First-principles data

r2SCAN on r2SCAN+rVV10 geometries gives an O atom (bonded to C) of intact adsorbed CO on hydroxylated monoclinic ZrO2(-111), with 4.5 bridging OH per nm² (coverage 0.75 per nm²) an O Bader charge (ground state) of -1.13 e.
r2SCAN on r2SCAN+rVV10 geometries gives a surface O atom (bonded to H and Si, and to Si of the adsorbate; donating an H bond to O; 0.1 Å below the adsorbate-free surface's top heavy atom) beside intact adsorbed SiF2 on alpha-quartz SiO2(0001) bearing 9.7 geminal silanol groups per square nanometer (0.70 nm⁻² coverage) an O Bader charge (ground state) of -1.56 e and a net Bader charge of the core-ionized oxygen atom, core-hole charge included of -0.94 e.
r2SCAN predicts that Ba on Hf's site next to interstitial H in monoclinic HfO2 in P21/c (charge -3, on the O site with 3 Hf at 2.04 to 2.14 Å, atom: O with 2 Hf at 1.96 to 2.05 Å, 2 O at 2.37 to 2.51 Å and 1 Ba at 2.45 Å, part of the defect) has a net Bader charge on O in the ground state of -1.28 e.
r2SCAN predicts that Hf on La's site next to Hf on La's site in hexagonal La2O3 in P-3m1 (charge 0, on the O site with 4 La at 2.37 to 2.45 Å, atom: O with 2 Hf at 2.10 to 2.13 Å and 2 La at 2.48 to 2.49 Å, 2.1 Å from the defect) has a net Bader charge on O in the ground state of -1.38 e and a Bader charge difference Δq of O (defective minus pristine crystal) of -0.02 e.
r2SCAN on r2SCAN+rVV10 geometries gives a surface O atom (bonded to 2 Ga, and to Zn of the adsorbate; 0.4 Å above the adsorbate-free surface's top heavy atom) beside reacted ZnEt2 (split into C2H5Zn (on Ga and O) and C2H5 (on Ga)) on clean (010) surface of β-Ga2O3 (0.73 nm⁻² coverage) (remark: the surface is metastable, as it has a lower form; other products may be lower) an O Bader charge (ground state) of -1.26 e and a net Bader charge of the core-ionized oxygen atom, core-hole charge included of -0.77 e.
r2SCAN on r2SCAN+rVV10 geometries predicts that a surface O atom (bonded to H and 2 Zn; donating an H bond to O; 0.1 Å above the adsorbate-free surface's top heavy atom) beside the adsorbed product of the step O-H* + Ga(NMe2)3 → O-Ga(NMe2)2* + HNMe2 on hydroxylated wurtzite ZnO(0001), with 5.6 bridging OH per nm² (coverage 0.92 per nm²) (remark: the slab has an unscreened polarization field; the product may have lower forms) has an O Bader charge (ground state) of -1.30 e.